Calculated properties

orthorhombic Ga<sub>2</sub>Al<sub>2</sub>PAs<sub>3</sub> (space group Fmm2, no. 42) (biaxially strained by +0.75% in the (001) plane) was studied in DFT-PBEsol, where its calculated energy gap equals 1.14 eV.
Within DFT-HSE06, monoclinic In<sub>4</sub>TeS<sub>3</sub> (space group Pm, no. 6) is found to have a calculated energy gap of 1.07 eV.
cubic Ca<sub>4</sub>TeSe<sub>3</sub> (space group Pm-3m, no. 221) was studied in rMGGAC, where its calculated energy gap equals 2.73 eV.
Within DFT-HSE06, KGeP (space group R3m) is found to have a calculated energy gap of 1.38 eV.
Within DFT-PBEsol, triclinic Li<sub>2</sub>InAlSeS<sub>3</sub> (space group P1, no. 1) (biaxially strained by -1.6% in the (001) plane) is found to have a calculated energy gap of 2.63 eV.
Within DFT-PBEsol, CaCu2Sn (space group P4/mmm) (on the lattice of CaPd2Sn) is found to have a calculated energy gap of 0.00 eV.
Within DFT-HSE06, La3Y2LuSb3As3 (space group Cm) is found to have a calculated energy gap of 0.00 eV.
trigonal ZrHf<sub>2</sub>S<sub>3</sub>Se<sub>3</sub> (space group P3m1, no. 156) was studied in r2SCAN+D3(BJ), where its calculated energy gap equals 0.91 eV.
Within r2SCAN+SOC, monoclinic AuInSn (space group P2/m, no. 10) is found to have a calculated energy gap of 0.00 eV.
monoclinic Al<sub>3</sub>GaSnAs<sub>2</sub>Se (space group Cm, no. 8) was studied in DFT-HSE06, where its calculated energy gap equals 1.42 eV.
Within DFT-PBEsol, rhombohedral Ag<sub>2</sub>HfI<sub>6</sub> (space group R-3, no. 148) (at the lattice parameters of Na<sub>2</sub>HfI<sub>6</sub>) is found to have a calculated energy gap of 1.31 eV.
trigonal RhPd (space group P3m1, no. 156) was studied in rev-vdW-DF2, where its calculated energy gap equals 0.00 eV.
zhangpeishanite (BaFCl) (applied [001]–[110] shear of +2.4%) was studied in DFT-PBEsol, where its calculated energy gap equals 5.20 eV.
Within DFT-r2SCAN, monoclinic Rb<sub>4</sub>H<sub>2</sub>ClBr (space group P2/m, no. 10) (6 GPa) is found to have a calculated energy gap of 4.11 eV.
Within DFT-HSE06, trigonal Ir<sub>2</sub>CoAl<sub>3</sub> (space group P-3m1, no. 164) is found to have a calculated energy gap of 0.00 eV.
trigonal ScGaN<sub>2</sub> (space group P-3m1, no. 164) (at the lattice parameters of ScAlN<sub>2</sub>) was studied in PBEsol0, where its calculated energy gap equals 2.07 eV.